{"formula": "monoclinic TiGeSi", "sg": "C2/c, monoclinic", "xc": "DFT-PBE", "average volume per atom [Å³ per atom]": 15.1}
{"formula": "zinc-blende ZnS(110) surface", "case": "7.6 Å film", "experiment": "bulk ZnS (zinc blende, F-43m): band gap = 3.68 eV (direct, bulk)", "xc": "HSE06@PBE", "theoretical bandgap [eV]": 3.68}
{"formula": "orthorhombic PbSnO₂", "sg": "Pmm2, orthorhombic", "xc": "DFT-HSE06", "theoretical bandgap [eV]": 0.86}
{"formula": "trigonal WNbS₃Te", "sg": "P3m1, trigonal", "case": "point defect Vac_W⁰, 24-atom cell, from the pure elements", "xc": "PET-MAD-S 1.6 (machine-learned potential)", "remark": "doubtful: it includes the strain energy of another functional's geometry", "formation enthalpy [eV]": 5.35}
{"formula": "trigonal ordered Mg₀.₅Zn₀.₅O", "sg": "P3m1, trigonal", "case": "point defect Ga_Zn (site 3 of 3), 16.7% Ga", "xc": "DFT (LDA)", "theoretical E_gap (HOMO-LUMO) [eV]": 0.000}
{"formula": "GeSiO4", "sg": "Cmmm", "case": "(010) surface, 12.3 Å film", "xc": "PBE+D3(BJ)", "conduction band minimum below the vacuum level [eV]": 5.55}
{"formula": "Cd2SSe", "sg": "R3m", "case": "neutral S vacancy (site 1 of 2), 32-atom cell, from the pure elements", "xc": "DFT-r2SCAN", "formation enthalpy [eV]": 3.06}
{"formula": "orthorhombic TiNbS₄(010) surface", "sg": "Cmmm, orthorhombic", "case": "8.4 Å film", "xc": "DFT-PBE", "theoretical bandgap [eV]": 0.00}
{"formula": "cubic PbGe", "sg": "F-43m, cubic", "case": "point defect Sb_Ge, 1 in 16", "xc": "MACE-MPA-0 (machine-learned potential)", "ΔE_sub [eV]": -0.31}
{"formula": "trigonal Pd₅Ni(10-10) surface", "sg": "P-3m1, trigonal", "case": "9.6 Å film", "xc": "DFT-r2SCAN", "remark": "doubtful: it includes the strain energy of another functional's geometry", "surface energy per unit area [J m-2]": 1.76}
{"formula": "HfTiCl8", "sg": "P2", "case": "neutral Cl vacancy (site 3 of 4), 30-atom cell, from the pure elements", "xc": "DFT (LDA)", "remark": "doubtful: it includes the strain energy of another functional's geometry", "formation enthalpy [eV]": 3.03}
{"formula": "hexagonal KHgSb(11-20) surface", "sg": "P6₃/mmc, hexagonal", "case": "7.2 Å film", "xc": "DFT-PBE", "conduction band minimum below the vacuum level [eV]": 3.60}
{"formula": "CsRb3O4", "sg": "C2", "xc": "DFT-PBEsol", "density [g/cc]": 4.151, "mean nearest-neighbor separation [Å]": 2.154, "unit-cell parameter a [Å]": 7.372, "b-axis lattice constant [Å]": 7.132, "c-axis length [Å]": 7.377, "angle β between the conventional lattice vectors a and c [deg]": 110.7}
{"formula": "Ag5NiSn2", "sg": "Pmm2", "xc": "DFT-PBEsol", "unit-cell parameter a [Å]": 4.624, "b-axis lattice constant [Å]": 5.745, "c-axis length [Å]": 5.170, "density [g/cc]": 10.10, "mean nearest-neighbor separation [Å]": 2.797, "Ni–neighbour distance averaged over the 12 closest atoms [Å]": 2.876}
{"formula": "fcc Cu(111) surface", "case": "22.7 Å film", "experiment": "work function = 4.94 eV (fcc, single crystal, (111) face, photoemission)", "xc": "PBEsol+D3(BJ)", "WF [eV]": 4.93}
{"formula": "orthorhombic ZrO₂(100) surface", "sg": "Pca2₁, orthorhombic", "case": "7.9 Å film", "experiment": "ZrO2 (phase not stated): electron affinity = 2.5 eV", "xc": "PBE0@PBE", "conduction band minimum below the vacuum level [eV]": 2.68}
{"formula": "rutile GeO₂(101) surface", "case": "4.8 Å film", "xc": "DFT (LDA)", "VBM depth below vacuum [eV]": 8.55}
{"formula": "orthorhombic ordered Hf₀.₅Ti₀.₅O₂(110) surface", "sg": "Pmc2₁, orthorhombic", "case": "10.7 Å film", "xc": "DFT (LDA)", "conduction band minimum below the vacuum level [eV]": 4.64}
{"formula": "siderite (FeCO₃)", "experiment": "ordered moment = 5 μB (calcite type, for Fe, neutron diffraction)", "xc": "DFT (LDA)", "average DOS within approximately ±0.4 eV of the Fermi level [states/eV per atom]": 0.722, "near-EF spin polarization [%]": -99.99, "maximum local spin moment [μB]": 3.388}
{"formula": "monoclinic Ge₇C(010) surface", "sg": "Cm, monoclinic", "case": "9.5 Å film", "xc": "DFT-r2SCAN", "remark": "doubtful: it includes the strain energy of another functional's geometry", "surface energy per unit area [J m-2]": 0.94}
{"formula": "Au3Cu", "sg": "Pm-3m", "case": "(111) surface, 9.2 Å film", "xc": "DFT-PBE", "WF [eV]": 5.11}
{"formula": "monoclinic ordered In₀.₂₅Ga₀.₂₅Al₀.₅P₀.₇₅As₀.₂₅", "sg": "Cm, monoclinic", "xc": "PBE0", "theoretical bandgap [eV]": 2.50}
{"formula": "trigonal Co₂Ni", "sg": "P-3m1, trigonal", "xc": "vdW-DF2", "magnetic moment per atom [Bohr magnetons per atom]": 1.27}
{"formula": "trigonal Ge₃C", "sg": "P3m1, trigonal", "xc": "DFT-PBEsol", "remark": "without LO-TO splitting", "highest Γ-point phonon frequency [cm⁻¹]": 657}